Computed values

FeSrSi₂O₆ (No. 2) / r2SCAN+U / heat of formation -2.9 eV per atom
VIrO₃ (No. 2) / r2SCAN+U / volumetric mass density 9.08 g/cm³ / energy above the lowest-energy combination of other phases 81 meV atom⁻¹ / total DOS at the Fermi energy 0.27 per eV per atom